Calculated properties

formula & symmetry & method & remark & magnetization M [μB per atom] \\
\hline
γ′-NNi$_{4}$ & - & r2SCAN & the magnetic order is undecided & 0.17 \\
Ba8Pt5 & R-3m & r2SCAN & - & 0.00 \\
FeMo$_{7}$S$_{16}$ & P$\bar{6}$m2, hexagonal & vdW-DF3-opt2 & the magnetic order is undecided & 0.08 \\
Ce4Pd3Sb8 & P-4m2 & r2SCAN & - & 0.00 \\
La2Rh3Bi2 & I213 & r2SCAN & - & 0.00 \\
InNaTe$_{2}$ & R$\bar{3}$m, rhombohedral & r2SCAN+rVV10 & - & 0.00 \\
F$_{6}$Ni$_{2}$Pb & P$\bar{3}$1m, trigonal & r2SCAN+U & the magnetic order is undecided & 0.00 \\
ordered Mg$_{0.25}$Zn$_{0.75}$O & Cm, monoclinic & r2SCANh & - & 0.00 \\
Mg$_{2}$NiO$_{3}$PSc & P4/nmm, tetragonal & r2SCAN & - & 0.00 \\
Co$_{8}$LaSi$_{5}$ & I4/mcm, tetragonal & r2SCAN & - & 0.65 \\
TbMgGa3 & I-4m2 & r2SCAN & 4f moments left out & 0.00 \\
Pb$_{3}$Sr$_{5}$ & I4/mcm, tetragonal & r2SCAN & - & 0.00 \\
B$_{31}$GaN$_{32}$ & Imm2, orthorhombic & HSE06+D3 & - & 0.00 \\
α-Bi$_{2}$O$_{3}$ & - & r2SCAN+rVV10 & - & 0.00 \\
GaZr6N3 & P21/m & r2SCAN & - & 0.00 \\
BiScTe$_{3}$ & Pnma, orthorhombic & r2SCAN+rVV10 & - & 0.00 \\
Ni$_{3}$Sb$_{4}$Zr$_{3}$ & I$\bar{4}$3d, cubic & r2SCANh & - & 0.00 \\
CuRb$_{2}$S$_{4}$V & Fddd, orthorhombic & r2SCAN & - & 0.00 \\
Ba$_{16}$Co$_{15}$O$_{48}$Sb & P$\bar{1}$, triclinic & r2SCAN+U & the magnetic order is undecided & 0.03 \\
Sc3TaRu4 & I4/mmm & r2SCAN & - & 0.00 \\
Ce5AgSn3 & P63/mcm, No. 193 & r2SCAN+rVV10 & - & 0.78 \\
Ag5Al & C2/m & r2SCAN & - & 0.00 \\
D019 AlZr$_{3}$ & - & r2SCAN & - & 0.00 \\
BaSn$_{2}$ & P$\bar{3}$m1, trigonal & r2SCAN+rVV10 & - & 0.00 \\